First-principles data

B3 AlP, W_i defect / DD-RSH-CAM / W–Al nearest-neighbour bond length for charge +3: 2.63 angstrom / W–Al nearest-neighbour bond length for charge +2: 2.53 angstrom / W–Al nearest-neighbour bond length for charge 0: 2.50 angstrom